Calculated properties

Task: estimate the HSE06 on r²SCAN geometries result for an O atom (bonded to 1 In, 1 Ga and 1 Zn; to 2 In, 1 Ga and 1 Zn without the defect; 2.57 Å from the defect) at an O vacancy holding one H (charge -1; as H on metal; the missing O was bonded to 1 In, 1 Ga and 1 Zn; nearest metals Ga at 1.8 Å, Zn at 2.0 Å, In at 2.5 Å, Zn at 3.0 Å and Zn at 3.3 Å) in a-InGaZnO (In:Ga:Zn = 2:1:2) (remark: such values missed their lab check; a learned potential made the glass; it may ionize in a larger cell; metals trap two of the electrons, and in HSE06 such forms are almost never as stable as charge +1; includes a lasting rearrangement of the glass).
Answer: ¹⁷O NMR quadrupolar coupling parameter C_Q 5.16 MHz

Task: estimate the ωB97M-V with measured sublimation enthalpies and rev-vdW-DF2's formation energy of the solid result for the reaction Ti(C6H6)2(g) + 1/2 [AlI3]2(g) + 3/2 H2(g) → TiAl(s) + 2 C6H6(g) + 3 HI(g) (remark: this method missed its lab check).
Answer: enthalpy change of the reaction at 298 K 1.69 eV

Task: estimate the LC-ωPBE-D3(BJ)/SMD//B3LYP-D4 result for the aqueous cleavage of the Si-Ge bond of Si(OSiH3)3-GeH3 (a cluster model of SiGe under its native oxide) by F⁻ (3 additional explicit H₂O, etchant at 1 mol L⁻¹, associative reaction path) (remark: this method missed its lab check).
Answer: Gibbs free energy of the reactant complex relative to the separated reactants at 25 °C 44.9 kJ/mol, relative free energy ΔG of the adduct IM1 at 25 °C (separated reactants taken as zero) 34.8 kJ/mol, free energy of the second transition state (Si–Ge bond breaking) relative to the isolated reactants at 25 °C 67.0 kJ/mol, ΔG(separated reactants → Int2) at 25 °C, with the bond cleaved and a new substituent on the central atom 45.7 kJ/mol, free energy of the Si–O bond-forming transition state TS3 relative to the isolated reactants at 25 °C 69.8 kJ/mol and Gibbs free energy of intermediate 3 (bond cleaved, new group on the central atom) relative to the separated reactants at 25 °C 64.3 kJ/mol

Task: estimate the a collision-limit estimate on r²SCAN-D4//PBE0-D3(BJ) with Lindemann falloff result for the gas-phase reaction Hf(N(CH3)2)3Cp → Hf(N(CH3)2)2(CH3N)Cp + CH3 (remark: not checked against measurements).
Answer: lg(k_upper / s⁻¹) at 300 °C, 100 Pa of N2 -7.0

Task: estimate the B2GP-PLYP-D3(BJ)//ωB97X-D3(BJ) result for the reaction CH2FCF3(g) → CF3CHF(g) + H(g) (parent molecule: 1,1,1,2-tetrafluoroethane) (remark: not checked against measurements).
Answer: bond strength (BDE, 0 K) 4.24 eV

Task: estimate the r²SCAN on HSE06 geometries result for a substitutional gold impurity (Au_Si) in diamond cubic Si (space group Fd-3m, cubic) (charge 0, spin 1/2, about C1 symmetry, nucleus: Au with 4 Si at 2.38 to 2.44 Å, part of the defect, 2.44 Å from the atom with the most spin) (remark: not the lowest state that a search found; the ground state is unsure).
Answer: ∫(ρ↑ − ρ↓) dV over the atom's Voronoi cell 0.164 electrons

Task: estimate the ωB97M-V//ωB97X-D3(BJ) result for the electron-attachment-induced cleavage of vapor-phase C2H5F into neutral CH2FCH2 and the atomic hydrogen anion (parent molecule: fluoroethane) (remark: not checked against measurements).
Answer: reaction threshold energy from thermochemistry at 0 K 3.59 eV

Q: What does HSE06 on r²SCAN geometries give for an O atom (bonded to 4 In at 2.15 to 2.27 Å) in amorphous In-Zn-O with In:Zn = 1:1 (quenched sample no. 2, free of defects) (remark: such values missed their lab check; a learned potential made the glass)?
A: The ¹⁷O NMR quadrupolar coupling parameter C_Q is 3.06 MHz.

Task: estimate the RPBE//rev-vdW-DF2 result for CH2CHCHC adsorbed on Ru(10-11) (remark: the same calculation in rev-vdW-DF2 missed its lab check).
Answer: formation energy relative to CH4(g) and H2(g) 3.96 eV

Task: estimate the r2SCAN result for an O2_i molecule in a-In-Ga-Zn-O at an In:Ga:Zn atomic ratio of 2:1:3 (charge 0, as a triplet O2 molecule, with O bonded to Zn at 2.32 Å, and O bonded to Zn at 2.35 Å) (remark: a learned potential made the glass).
Answer: oxygen–oxygen bond length 1.232 Å, highest local vibrational mode frequency of the defect (harmonic, frozen host) 1378 cm-1 and mean q_Bader of that O -0.14 e

Q: What does r²SCAN+rVV10 give for the reaction Si2H6(g) → SiH3* + SiH3* (dissociative adsorption; the two halves go to the two atoms of one dimer) at whichever two nearby dimer atoms give the lowest path (bare Ge and bare Ge) on clean strained Ge(001)-(2×1), ε_∥ = −1.5% (surface supercell of 2.48 nm²) (remark: not checked against measurements)?
A: The ΔE_ads before reaction (negative if bound) is -0.53 eV and the reaction energy relative to the separated reactants is -1.96 eV.

Q: What does RPBE + defect scattering theory give for Mo3Si (space group Pm-3n, cubic) (remark: not checked against measurements)?
A: The dilute-limit residual resistivity increase per at.% of excess Mo, off-stoichiometry accommodated by Mo antisites on the Si sublattice is 24.3 μΩ cm and the dilute-limit residual resistivity increase per at.% of excess Si, off-stoichiometry accommodated by Si antisites on the Mo sublattice is 14.5 μΩ cm.

Task: estimate the ωB97M-V//r²SCAN+rVV10 result for the reaction MoO2Br* + H2 → MoHOBr(OH)* on amorphous SiO2 (4.1 OH per nm²) that has undergone O-H* + MoO2Br2 → O-MoO2Br* + HBr (supercell area of 1.45 nm²) (remark: not checked against measurements; a lower path may exist; one patch of a glass that a learned potential made; the slab has a lower form).
Answer: activation energy from the adsorbed state 1.57 eV and E_TS relative to the separated reactants 1.43 eV

Task: estimate the transition-state theory on HSE06-D3(BJ)//r²SCAN+rVV10 result for the reaction [C2H5O]* + MoCl5 → Cl* + [C2H5O]MoCl4 at a full inhibitor layer of ethanol (bound by EtOH + OH* → C2H5O* + H2O; 5.6 per nm²), less one molecule per cell, on Cu native-oxide surrogate, Cu2O(100) with 5.6 bridging OH per square nanometer (10 Pa gas pressure, 1.43 nm² cell) (remark: not checked against measurements; from a constrained structure, not a true saddle; in the adsorbed product the ligand only bridges to the surface; its electronic state is in doubt; other bonds change too; with estimated vibrations).
Answer: log10 of the site-normalised net rate (s⁻¹) at 250 °C, parallel reactions not considered 4.1, log10 of the site-normalised net rate (s⁻¹) at 400 °C, parallel reactions not considered 4.1 and log10 of the site-normalised net rate (s⁻¹) at 550 °C, parallel reactions not considered 4.0

Q: What does r²SCAN + T-matrix and Boltzmann transport give for a hydrogen interstitial defect (H_i) in wurtzite InN (q = +1, defect density 1×10²⁰ cm⁻³, without phonon-carrier scattering, orientational average) (remark: this method missed its lab check on dopants that give free carriers; the defect's scattering is probably a little low; rough, as an atom is too loosely held to be harmonic)?
A: The lattice thermal conductivity at 300 K with defect scattering from force-constant changes only (defect mass neglected) is 64.0 W/(m K).

Task: estimate the r2SCAN result for cleavage fracture along a (100) sheet of H_i defects in Mo (space group Im-3m, cubic) (Γ_H = 10.07 nm⁻² (1 per primitive 2D cell), cell charge q = 0, cleavage between atomic planes spaced by 1.58 Å, pre-cleavage state with H in the host) (remark: r2SCAN probably overstates the clean faces' magnetism).
Answer: Bader charge on H -0.53 e, shortest hydrogen-molybdenum distance 1.869 Å and expansion perpendicular to the sheet 0.25 Å

Q: What does r²SCAN on HSE06 geometries give for nitrogen substituting for oxygen (N_O) in C-type Y2O3 (charge 0, spin 1/2, about C1 symmetry, nucleus: O with 4 Y at 2.22 to 2.34 Å, 4.6 Å from the atom with the most spin)?
A: The e²qQ/h for ¹⁷O is -0.73 MHz and the ∫(ρ↑ − ρ↓) dV over the atom's Voronoi cell is 0.020 electrons.

Task: estimate the RPBE result for a single Cu adatom on one layer of pseudomorphic Au on W(110) (remark: not checked against measurements; the added element's arrangement is assumed).
Answer: ΔE_hop, easy direction 0.263 eV and activation barrier for atomic exchange between the adatom and the surface layer 0.399 eV

Q: What does r2SCAN give for an In atom (bonded to 5 O and 1 H; to 5 O without the defect; 2.02 Å from the defect) at interstitial H (charge -1; as H on metal; nearest metals In at 1.8 Å, In at 2.0 Å, In at 2.4 Å, In at 3.2 Å and In at 3.6 Å) in a-InGaZnO (In:Ga:Zn = 4:1:1) (remark: not checked against measurements; a learned potential made the glass; the structure isn't a minimum in HSE06; usually not the lowest form at this charge; includes a lasting rearrangement of the glass; without the cell's charged background, about 0.2 eV higher per unit of positive charge; with the core hole its sign may differ)?
A: The initial-state In 1s core-level shift (CLS) from the mean In binding energy in the defect-free film is 0.21 eV and the initial-state indium 1s core-electron binding energy minus that of the same atom without the defect is 0.14 eV.

Q: What does PBEsol give for rutile-phase TiO2 containing 2 Al in place of Ti and 1 vacant O site per 16 formula units (lowest-energy configuration found, (110) film under +1% biaxial strain, space group Cm, ideal rutile axes with a ≤ b, single domain at 0 K and constant strain) (remark: the same calculation in r2SCAN+rVV10 missed its lab check; the rutile cell can't hold a distortion that may lower it; for one orientation of the dopants; the cell is polar, so this may be a frozen ferroelectric's response; undoped rutile TiO2 comes out much too soft)?
A: The average static dielectric constant is 123, the out-of-plane ε(0) is 71.4, the ε_a(0) is 110, the static dielectric constant along b is 110 and the static permittivity parallel to the c axis is 148.

Q: What does HSE06 on r²SCAN geometries give for a Zn atom (bonded to 4 O; 2.32 Å from the defect) at an O vacancy (charge 0; the missing O was bonded to 1 In and 3 Zn; nearest metals In at 1.7 Å, Zn at 2.0 Å, Zn at 2.3 Å, Zn at 2.5 Å and Zn at 3.4 Å) in amorphous In-Ga-Zn oxide (In:Ga:Zn = 3:1:2) (remark: such values missed their lab check; a learned potential made the glass; it may ionize in a larger cell)?
A: The ⁶⁷Zn quadrupolar coupling constant C_Q is 34.3 MHz.

Task: estimate the rev-vdW-DF2//r²SCAN+rVV10 result for tricarbonyl(trimethylenemethane)ruthenium adsorbed on a full inhibitor layer of (dimethylamino)trimethylsilane (bound by SiMe3(NMe2) + H* → SiC3H9* + C2H7N; 2.0 per nm²) on OH- and NH-terminated β-Si3N4(0001) (6.0 OH/nm², 6.0 NH/nm²) (supercell area of 1.50 nm²) (remark: not checked against measurements; the slab has a lower form).
Answer: energy change on adsorption of the intact molecule (negative if bound) -0.36 eV

Task: estimate the CCSD(T) with measured sublimation enthalpies result for the reaction RhCp(CO)2(g) + 15/2 H2(g) → Rh(s) + 2 CO(g) + 5 CH4(g).
Answer: enthalpy change of the reaction at 298 K -4.60 eV

Q: What does transition-state theory with Eckart tunneling on PBE0-D3(BJ)//ωB97X-D3(BJ) give for the gas-phase protolysis WF6 + CH3CH(CH3)OH → W(CH3CH(CH3)O)F5 + HF (remark: the same calculation in ωB97M-V missed its lab check on rates)?
A: The decadic logarithm of the reaction rate constant in cm³ per molecule per second at 100 °C in the high-pressure limit is -21.9, the decadic logarithm of the reaction rate constant in cm³ per molecule per second at 200 °C in the high-pressure limit is -20.5, the decadic logarithm of the reaction rate constant in cm³ per molecule per second at 300 °C in the high-pressure limit is -19.5 and the decadic logarithm of the reaction rate constant in cm³ per molecule per second at 400 °C in the high-pressure limit is -18.8.

Q: What does HSE06 on r²SCAN geometries give for an O atom (bonded to 4 Ga at 1.89 to 2.10 Å) in amorphous Ga-Zn-O with Ga:Zn = 5:1 (quenched sample no. 2, free of defects) (remark: such values missed their lab check; a learned potential made the glass)?
A: The ¹⁷O NMR quadrupolar coupling parameter C_Q is 3.23 MHz.

Q: What does LAK on r²SCAN geometries give for an In atom (neighbours O at 2.08, 2.18, 2.18 and 2.19 Å; H at 1.92 Å; nearest metal In at 3.09 Å; 1.92 Å from the defect) at an O vacancy holding one H (charge +1; as H on metal; the missing O was bonded to 3 In and 1 Ga; nearest metals In at 2.1 Å, In at 2.4 Å, In at 2.5 Å, Ga at 3.2 Å and Ga at 3.4 Å) in amorphous In-Ga-O with In:Ga = 3:1 (remark: such values missed their lab check, which had only other elements; a learned potential made the glass; includes a lasting rearrangement of the glass)?
A: The ¹¹⁵In NQCC (C_Q) is -219 MHz and the η_Q is 0.73.

Task: estimate the transition-state theory on r²SCAN+rVV10 result for pyridine adsorbed on TiN(111), with a full layer of O in the places of the next N, and H on one O in three (0.93 nm² cell) (remark: not checked against measurements).
Answer: Arrhenius E_des for intact molecular desorption at 250 °C 0.74 eV, log10 of the frequency factor for molecular desorption in s⁻¹ at 250 °C 16.5, log10 of the first-order rate constant for molecular desorption in s⁻¹ at 150 °C 7.7, log10 of the first-order rate constant for molecular desorption in s⁻¹ at 250 °C 9.4, log10 of the first-order rate constant for molecular desorption in s⁻¹ at 350 °C 10.5 and log10 of the first-order rate constant for molecular desorption in s⁻¹ at 450 °C 11.3

Q: What does ωB97M(2)//PBE0-D3(BJ) give for the gas-phase reaction WCp2H2 + NH3 → WCp2H(NH2) + H2 (remark: not checked against measurements)?
A: The ΔH_rxn at 298 K is 66.5 kJ/mol.

Task: estimate the r2SCAN result for Ru_Ti substitutional defect in amorphous TiN (mean value over the sites sampled) (remark: not checked against measurements; a learned potential made the glass; some hops don't start from their lowest state; the electronic state varies in some hops; sites were chosen for an easy hop of the host's atom).
Answer: vacancy-mediated migration barrier into an adjacent Ti vacancy 1.19 eV

Q: What does PW6B95-D3(BJ)//ωB97X-D3(BJ) give for the reactant complex for gas-phase abstraction from SiH3N(CH3)2 by atomic chlorine to give SiH3N(CH2)(CH3) and HCl (in the doublet electronic state) (remark: not checked against measurements)?
A: The enthalpy relative to the separated reactants at 298 K is -93.5 kJ/mol.

Q: What does rev-vdW-DF2 give for CH3NH2(ads) → CH2NH2(ads) + H(ads) on NiSi(010) (Ni/Si termination, b < a < c) (remark: not checked against measurements)?
A: The Δ_rE for separately adsorbed species is -0.40 eV.

Task: estimate the r²SCAN+rVV10 result for Pca2_1 HfO2:(Gd,Sc) with 6.25% Gd and 6.25% Sc on the cation sublattice and 3.12% charge-compensating V_O on the O sublattice (0 GPa, Hf28Gd2Sc2O62 quasirandom supercell, single configuration).
Answer: average Born effective charge of Gd 3.99 e, average Born effective charge of Hf 5.14 e, average Born effective charge of Sc 3.95 e and average Born effective charge of O -2.58 e